Calculated properties

At the DFT (r2SCAN) level, the (11-23) surface of Ir2Si (R-3m) shows a surface energy per unit area of 1.21 J m⁻².